First-principles data

CaCu$_2$SiS$_4$ (I$\bar{4}$2m) was studied in PBEsol+D3+SOC, where its calculated E$_g$ (direct) equals 1.875 eV. Within HSE03, Ti$_4$In$_3$ (P6/mmm) is found to have a cell volume per atom of 18.9 Å3/atom. Within PBEsol, Ba$_3$SrO$_4$ (Cmmm) is found to have a min. optical phonon freq. at Γ (imag. as negative) of 47.84 cm⁻¹, an orientationally averaged electronic relative permittivity ε$_r$,∞ of 4.206 and a long-wavelength index of refraction (isotropic average) of 2.051. Within rVV10, Zr2SSeTe2 (P3m1) (-3% biaxial strain in the (0001) plane) is found to have a cell volume per atom of 27.0 Å3/atom.